Computed values

Q: What does PBE give for a neutral vacant magnesium site (site 6 of 6) in monoclinic Mg6SbAs3 [Cm, monoclinic] (30-atom cell, μi = μi(pure element))?
A: The formation enthalpy is 1.97 eV.

Task: estimate the PBEsol result for rhombohedral gallium mononitride (11-20) [R-3m, rhombohedral] (thickness t = 6.3 Å).
Answer: specific surface energy 1.64 J m-2

Q: What does PBEsol give for tetragonal dipotassium pentafluoroaluminate [P4/mmm, tetragonal]?
A: The elastic constant C44 is 12.04 GPa, the Poisson's ratio (Hill) is 0.272, the polycrystalline longitudinal sound velocity is 4.428 km s⁻¹, the transverse sound velocity vt of the polycrystalline aggregate is 2.480 km s⁻¹ and the ΘD (elastic) is 325.2 K.

Q: What does HSE06@PBE give for a (0001)-oriented surface of quartz (silicon(IV) oxide) [P3221, trigonal] (thickness t = 7.4 Å)?
A: The CBM depth below vacuum is 4.42 eV.
When SiO2 (phase not stated) is measured, the electron affinity is 0.9 eV.

Q: What does MS2 give for rock-salt TaC [Fm-3m]?
A: The D(E) averaged from about 0.2 eV below to about 0.2 eV above EF is 0.312 states/eV per atom and the average electron speed at the Fermi level is 9.717 10⁵ m/s.

Q: What does vdW-DF-cx give for substitutional oxygen on the nitrogen site (next to 3 Al and 1 Sc) in monoclinic ScGaAl2N4 [Pm, monoclinic] (biaxially strained by +3% in the (010) plane ({11-20} in parent hexagonal indices), 1 out of 16 replaced) (remark: doubtful)?
A: The total spin moment ms of the cell is 0.498 μ_B and the maximum spin magnetic moment on a single atom is 0.089 μ_B.

Task: estimate the PBEsol result for orthorhombic MnFeCo2 (010) [Imm2, orthorhombic] (thickness t = 6.0 Å).
Answer: mean distance to the closest neighbouring atom 2.390 Å, distance between the top and bottom atomic planes of the slab 4.091 Å and shortest interatomic distance d_min 2.350 Å

Task: estimate the PBE result for SnSi2C3 [Imm2].
Answer: electron band mass 0.29 m₀

Q: What does PBEsol give for orthorhombic TiTaSi4 (110) [F222, orthorhombic] (thickness t = 6.3 Å)?
A: The D(E) averaged from about 0.2 eV below to about 0.2 eV above EF is 0.650 states/eV per atom.

Q: What does PBEsol give for cubic Zn4TeSe3 [P-43m, cubic]?
A: The electron band mass is 0.09 m₀.

Task: estimate the r2SCAN+rVV10 result for trigonal TaMoS2Se2 [P3m1, trigonal] (remark: doubtful).
Answer: D(E) averaged from about 0.4 eV below to about 0.4 eV above EF 0.340 states/eV per atom

Task: estimate the LDA result for rhombohedral FeBi2Se4 [R-3m, rhombohedral].
Answer: D(E) averaged from about 0.2 eV below to about 0.2 eV above EF 0.728 states/eV per atom, near-EF spin polarization -91.13 % and maximum spin magnetic moment on a single atom 3.265 μ_B

Task: estimate the PBE result for orthorhombic CuCrF4 (100) [Cmmm, orthorhombic] (thickness t = 10.1 Å) (remark: doubtful).
Answer: D(E) averaged from about 0.2 eV below to about 0.2 eV above EF 0.331 states/eV per atom and near-EF spin polarization 30.33 %

Task: estimate the PBEsol result for the (110) surface of NbW2CrP2 [P4mm] (9.0 Å film) (remark: doubtful: it includes the strain energy of another functional's geometry).
Answer: specific surface energy 2.07 J m-2

Task: estimate the PBE result for neutral hydrogen in an interstitial position in rhombohedral elemental antimony (32-atom cell, μi = μi(pure element)) (remark: doubtful: it includes the strain energy of another functional's geometry).
Answer: formation enthalpy 1.14 eV

Task: estimate the PBEsol result for monoclinic caesium germanium chloride [P21/m, monoclinic].
Answer: electron band mass 1.29 m₀

Task: estimate the PET-OMat-S (machine-learned potential) result for a neutral Nb vacancy in Ta2NbN3 [P-6] (36-atom cell, from the pure elements).
Answer: formation enthalpy 2.91 eV

Task: estimate the PBE result for L21 Co2MnGa (110) (thickness t = 8.1 Å) (remark: doubtful).
Answer: near-EF spin polarization -2.39 %

Q: What does r2SCAN give for substitutional hafnium on the titanium site in orthorhombic titanium monoboride [Pnma, orthorhombic] (site fraction 1/16)?
A: The substitutional energy is 0.52 eV.

Task: estimate the r2SCAN result for a neutral rhodium antisite on the manganese site in spinel MnRh2O4 (28-site supercell).
Answer: average nearest-neighbor outward relaxation at the defect site 0.058 Å and maximum host-atom displacement 0.059 Å

Task: estimate the SevenNet-l3i5 (machine-learned potential) result for orthorhombic magnesium molybdate [Cmcm, orthorhombic].
Answer: Voigt–Reuss–Hill shear modulus 34.42 GPa, polycrystalline Young's modulus (Hill) 85.50 GPa and max. Γ phonon freq. (computed cell) 920.0 cm-1

Q: What does PW91 give for orthorhombic Zn3SO2 (110) [Cmc21, orthorhombic] (thickness t = 5.2 Å)?
A: The ionization energy is 6.35 eV.

Q: What does LDA give for substitutional zinc on the aluminum site in cubic ThAl2 [Fd-3m, cubic] (site fraction 1/16)?
A: The D(E) averaged from about 0.4 eV below to about 0.4 eV above EF is 0.853 states/eV per atom.

Q: What does rev-vdW-DF2 give for a sheet of trigonal HfSeTe [P3m1, trigonal] (5-layer)?
A: The total density of states (TDOS) at EF is 0.239 states/eV per atom.

Q: What does r2SCAN+rVV10 give for a sheet of CdCl2-type cobalt dichloride (2-layer)?
A: The CBM depth below vacuum is 5.35 eV.

Task: estimate the PBE result for tetragonal CoNiCu (110) [I4mm, tetragonal] (thickness t = 8.8 Å).
Answer: work function Φ 4.67 eV

Q: What does PBE give for a (001) film of PdAl (thickness of about 7 Å, with substitution of the outermost Al by Hf)?
A: The mean distance to the closest neighbouring atom is 2.573 Å, the height difference Δz between the highest and lowest atoms is 6.126 Å and the dNN between a substituted site and the rest of the film is 2.654 Å.

Q: What does PET-MAD-S 1.6 (machine-learned potential) give for trigonal ZrTaNb2N4 [P3m1, trigonal] (remark: without LO-TO splitting)?
A: The highest Γ-point phonon frequency is 679 cm-1.

Task: estimate the r2SCAN result for rutile zinc(II) fluoride (001) (thickness t = 7.8 Å).
Answer: mean distance to the closest neighbouring atom 1.940 Å, distance between the top and bottom atomic planes of the slab 6.327 Å and shortest interatomic distance d_min 1.872 Å

Q: What does PBEsol give for cubic RuFe (110) [Pm-3m, cubic] (thickness t = 10.5 Å)?
A: The work function Φ is 4.95 eV.

Task: estimate the PBE0@PBE result for the (110) surface of LaNO4 [I41/amd] (5.0 Å film).
Answer: calculated E_gap 5.65 eV

Task: estimate the PBE result for a neutral Hf vacancy (site 3 of 3) in Hf3Zr4Sn [Pmm2] (32-atom cell).
Answer: D(E) averaged from about 0.4 eV below to about 0.4 eV above EF 1.113 states/eV per atom